DFT results

Calculations on an aluminum dopant on a platinum site (next to 12 Pt) in Pt7Pd (space group Fm-3m, cubic) (1/28 substitution) with DFT-HSE06 yield a substitutional energy of -3.71 eV.
Calculations on S substituting for Br in KHBr2 (space group I4/mcm) (1 in 16) with DFT-r2SCAN yield a substitutional energy of 2.25 eV.